Calculated properties

AgSnSb [P213] by PBEsol => density 7.79 g/cm³, states at Fermi level 0.45 per eV per atom
ZrCl3 [C2/m] by r2SCAN+rVV10 => density 3.22 g/cm³, energy above competing phases 3 meV/atom, cohesive energy 4.59 eV/atom [expt.: ZrCl3 (hexagonal): density = 3 g/cm³]
Tl2SbF5 [P4mm] by vdW-DF-cx => density 5.34 g/cm³, energy above competing phases 82 meV/atom
ZrGeTe4 [Cmc2_1] by rev-vdW-DF2 => density 6.31 g/cm³
TiFe3 [Fm-3m] by r²SCAN => density 7.19 g/cm³, energy above competing phases 47 meV/atom, cohesive energy 4.79 eV/atom, states at Fermi level 0.66 per eV per atom
SrBi2Po4 [R-3m] by r2SCAN+rVV10 => density 8.42 g/cm³, energy above competing phases 49 meV/atom, cohesive energy 2.97 eV/atom
LiAlSn2As4 [I-4] by r2SCAN+rVV10 => density 4.70 g/cm³, energy above competing phases 0 meV/atom, cohesive energy 3.42 eV/atom
Tl2ZnCl4 [P2_1/c] by r2SCAN+rVV10 => density 5.27 g/cm³, energy above competing phases -1 meV/atom, cohesive energy 3.00 eV/atom